1. one Si atom replacing one Al atom 4.7 Å under the Al-terminated (001) face of theta-phase CuAl$_2$: rev-vdW-DF2 height of Si relative to the top atomic plane of the clean surface -4.71 Å, shift of Si from its lattice site 0.01 Å, minimum Si–Cu interatomic distance 2.54 Å, minimum Si–Al interatomic distance 2.59 Å, Bader charge of the silicon atom -0.60 e, maximum atomic displacement d$_{max}$ in the host 0.12 Å
2. isolated neutral He–Tc atom pair, lowest electronic state found, head-on collision, by centre-of-mass energy: scalar-relativistic Hartree-Fock (remark: not checked against measurements) turning-point distance for a collision energy of 1 eV 2.027 Å, turning-point distance for a collision energy of 3 eV 1.545 Å, turning-point distance for a collision energy of 10 eV 1.171 Å, turning-point distance for a collision energy of 30 eV 0.897 Å, turning-point distance for a collision energy of 100 eV 0.636 Å, turning-point distance for a collision energy of 300 eV 0.4438 Å
3. the aqueous cleavage of the Si-O bond of Si(OSi(OH)3)F2-OSi(OH)3 (a cluster model of SiO2) by water, 3 further explicit waters, in pure water, associative path: LC-ωPBE-D3(BJ)/SMD//B3LYP-D4 (remark: this method missed its lab check; the change with temperature is unreliable) log10 of the per-bond transition state theory rate in s⁻¹ at 80 °C in pure H2O 5.8, log10 of the per-bond transition state theory rate in s⁻¹ at 160 °C in pure H2O 5.4
4. freestanding Hf$_{0.5}$Zr$_{0.5}$O$_2$ membrane with (001) faces and 6 cation layers, derived from the polar oIII polymorph (Pca2_1), polar axis c, Hf and Zr in alternate planes, with 1 × (O replaced by 2 Cl) on each face per 26 Å² cell, faces named by its polarization as cut: r2SCAN on r2SCAN+rVV10 geometries (remark: not checked against measurements) energy of the parent bulk crystal relative to the bulk monoclinic (P21/c) phase 55.3 meV per cation
5. reaction AlH(MeCp)* → Al(MeCp)* + H* on Al/Sc-terminated Al3Sc(111): rev-vdW-DF2 (remark: this method missed its lab check) activation energy from the adsorbed reactant 0.22 eV
6. MoSi2 [I4/mmm], off-center N on Mo's site: PBEsol + defect scattering theory (remark: not checked against measurements; only the initial slope, as a whole at.% may add far less) Δρ$_0$,avg/c in the dilute limit 121 μΩ cm per at.%
7. amorphous InGaZnO4, O atom (bonded to 1 In, 1 Ga and 1 Zn; 2.72 Å from the defect) at an O vacancy holding one H (charge +1; as H on metal; the missing O was bonded to 1 In, 1 Ga and 1 Zn; nearest metals Ga at 2.0 Å, In at 2.3 Å, Zn at 2.5 Å, Ga at 2.8 Å and Ga at 3.2 Å): r2SCAN (remark: not checked against measurements; a learned potential made the glass; without the cell's charged background, about 0.2 eV higher per unit of positive charge; with the core hole its sign may differ) initial-state contribution to the O 1s binding energy shift from the average over O atoms in the defect-free film -0.02 eV, O 1s binding energy shift without final-state effects, relative to the same atom in the absence of the defect 0.33 eV
8. amorphous HfO$_2$ with 6.7 OH/nm², reaction O-H* + HfCl4 → O-HfCl3* + HCl at a full inhibitor layer of butylamine (bound by BuNH2 + OH* → C4H10N* + H2O; 4.2 per nm²), 1.19 nm² cell, gas at 10 Pa: transition-state theory on r2SCAN+rVV10 (remark: not checked against measurements; from a constrained structure, not a true saddle; one patch of a glass that a learned potential made; the top may be a constrained point on the way into the layer; with estimated vibrations) log10 of the first-order pre-exponential factor for reaction of the adsorbed species in s⁻¹ at 250 °C 13.5, log10 of the first-order rate constant for reaction of the adsorbed species, in s⁻¹, at 250 °C 8.5
9. bare Cu(111), tetrakis(tert-butoxo)hafnium adsorbed on a full inhibitor layer of acetylacetone (enol) (bound by Hacac → C5H7O2* + ½ H2; 2.7 per nm²), 1.48 nm² cell: rev-vdW-DF2//r2SCAN+rVV10 (remark: not checked against measurements; the inhibitors move aside, over an unknown barrier) molecular adsorption energy, E(surface + molecule) − E(surface) − E(molecule) -0.52 eV
10. wurtzite-type AlN with magnesium substituted on 8.33% and silicon on 8.33% of the cation sites, (0001) film at +3% biaxial strain, one quasi-random Al40Mg4Si4N48 cell: PBEsol (remark: the same calculation in r2SCAN+rVV10 missed its lab check) kt² 18.1 %
11. first-order saddle point for formation of Al(CH$_2$)(CH$_3$)$_2$ and H$_2$ from Al(CH$_3$)$_3$ and atomic H via gas-phase abstraction, doublet path: ωB97X-D3(BJ) length of the breaking C–H bond 1.34 Å, Mayer bond index of the breaking C···H bond 0.49, H···H distance (forming bond) 0.97 Å, Mayer bond-order index for the developing H-H bond 0.45
12. wet-etch reaction in which aqueous HF$_2$⁻ cleaves the P-O bond of PO(OH)$_2$-OSi(OH)$_3$ (a molecular model of phosphosilicate glass), 3 further explicit waters, etchant at 1 mol/L, associative path: ωB97M-V/C-PCM//B3LYP-D4 (remark: this method missed its lab check) largest free energy barrier at 25 °C measured from the reactants or any preceding minimum 103.0 kJ/mol, log10 of the pseudo-first-order Eyring rate constant per bond in s⁻¹ at 25 °C and 1 mol/L etchant -5.2
13. fluorine substituting for oxygen in amorphous indium gallium zinc oxide (In:Ga:Zn = 1:3:2), at an O site originally bonded to Ga at 1.82 Å, Ga at 1.88 Å, Zn at 1.94 Å, Fermi level at the conduction band minimum, against ½F2 and ½O2: HISS (remark: a learned potential made the glass; not checked against measurements; one site in one model) energy required to form the defect in charge state +1 0.08 eV
14. gas-phase ion-pair formation e⁻ + 4-NCC6H4NH2 → C7H5N2⁺ (SMILES N#Cc1ccc([NH])cc1) + H⁻ + e⁻, parent molecule: 4-aminobenzonitrile: PBE0-D3(BJ)//ωB97X-D3(BJ) (remark: not checked against measurements) minimum energy thermochemically required for the reaction at 0 K 11.93 eV
15. the third intermediate in the aqueous cleavage of the Si-N bond of Si(NH2)3-NHSi(NH2)3 (a cluster model of silicon nitride) by HF with H3O⁺, 3 further explicit waters, etchant at 1 mol/L, its parts already together, associative path; at this point: adduct: B3LYP-D4/C-PCM Si–N_LG distance (LG: leaving group) 1.792 Å
16. Σ = 17 [001] symmetrical tilt boundary on the (410) plane of b.c.c. Ta: RPBE (remark: the same calculation in r2SCAN missed its lab check) grain boundary energy 1.363 J m-2
17. elemental silicon, Cd at a substitutional site (Cd$_{\mathrm{Si}}$), charge -1, spin 1/2, about Cs symmetry, nucleus: Si with 4 Si at 2.35 to 2.36 Å, 6.07 Å from the atom with the most spin, mean of 2 alike: DD-PBE0 on HSE06 geometries (remark: sensitive to the k-mesh) integrated spin magnetization in the atom's Voronoi volume 0.026 electrons
18. dissociative electron ionisation of an isolated POI$_2$ molecule giving neutral POI, I⁺ and 2 outgoing electrons: B2GP-PLYP-D3(BJ)//ωB97X-D3(BJ) (remark: not checked against measurements) minimum energy thermochemically required for the reaction at 0 K 10.89 eV
19. gaseous GeMe, name: methylgermanium: ωB97M-V//ωB97X-D3(BJ) Ge 4p component of the MO hosting the attached electron after geometry relaxation of the anion 97 %, rms radius of the added electron's orbital at the anion equilibrium geometry 2.0 Å
20. ionizing electron–W(CO)$_5$(PH$_3$) collision in the gas phase that yields the W(CO)$_5$ cation, a neutral PH$_3$ fragment and 2 free electrons: B2GP-PLYP-D3(BJ)//ωB97X-D3(BJ) (remark: not checked against measurements) minimum energy thermochemically required for the reaction at 0 K 10.27 eV
21. Ru(0001) surface, no adsorbates or surface termination groups, reaction HfCl4 → HfCl3* + Cl* (dissociative adsorption), 1.01 nm² cell: rev-vdW-DF2//r2SCAN+rVV10 (remark: r2SCAN+rVV10 missed its lab check on barriers) transition-state energy relative to the adsorbed state 0.04 eV, transition-state energy relative to the separated reactants -2.36 eV, E$_a$,rev 0.04 eV
22. Al ad-cluster of 5 atoms on a freestanding MoS$_2$ sheet one layer thick, lacking one in 16 of its top S atoms, lowest form found, unreacted with the surface: rev-vdW-DF2 (remark: the same calculation in r2SCAN+rVV10 missed its lab check; the flat form isn't level) energy per atom relative to the bulk metal 0.69 eV, cohesive energy per atom of the adsorbed cluster, including its bonding to the surface, vs. free atoms (positive = bound) 2.65 eV
23. a free-standing (001) film of 6 cation layers cut from brookite (Pbca) TiO2, indexed on a 9.2 × 5.4 × 5.1 Å cell, with 2 HCl taken up on each face per 50 Å² cell: one-shot HSE06 on r2SCAN+rVV10 orbitals and geometries (remark: not checked against measurements; sensitive to the arrangement of H; one-shot gaps come out too wide in this compound; the k-mesh can miss a band edge) EA (bulk band edge, mean of both faces) 4.62 eV
24. gaseous BiH2⁻, singlet, anion of: bismuth dihydride: ωB97X-D3(BJ) harmonic normal-mode frequency no. 1 of 3 counted from the lowest 773 cm^-1, harmonic normal-mode frequency no. 2 of 3 counted from the lowest 1735 cm^-1, harmonic normal-mode frequency no. 3 of 3 counted from the lowest 1737 cm^-1